Computed values

Task: estimate the r²SCAN result for the Nb–vacancy complex (Nb_Hf–V_O) in monoclinic hafnium oxide (space group P21/c, #14) (O site, CN = 3 (Hf), d_avg = 2.08 Å, M = 1 μB (q = +2), 0 μB (q = +1)) (remark: the host also self-traps holes; such energies were too low in their lab check).
Answer: vertical emission energy for radiative capture of a hole by the defect in charge state +1 1.84 eV and Franck-Condon photoionization energy for hole release from charge +2 3.68 eV